Fe₂IrPt (P4/mmm); r²SCAN; shortest Fe–Ir bond length: 2.60 Å; shortest Fe–Pt bond length: 2.68 Å
YCo₃Si₂ (P6/mmm); r²SCAN; ρ × λ (worst axis): 31.5 ×10⁻¹⁶ Ω m²
NiHfAsO₆ (P4₂nm); r2SCAN+U; spin splitting between the valence band edges: 0.06 eV; E_CBM(opposite spin) − E_CBM: 2.23 eV
In2GaI3 (Immm); r2SCAN+rVV10; indium 5s occupation number per atom: 1.9; occupied In 5s band center relative to the valence band maximum: -3.48 eV; indium 5p occupation number per atom: 1.0; gallium 4s occupation number per atom: 2.0; occupied Ga 4s band center relative to the valence band maximum: -4.38 eV; gallium 4p occupation number per atom: 1.1